{"formula": "SiH(NMe2)3 adsorbed on bare β-Si3N4(0001)", "case": "0.67 intact molecules per nm²", "xc": "HSE06-D3//r2SCAN+rVV10", "remark": "not checked against measurements; the surface is metastable, as it has a lower form; at best metastable, as a reacted form is lower in r2SCAN+rVV10", "binding energy to the surface (negative if bound) [eV]": -3.64}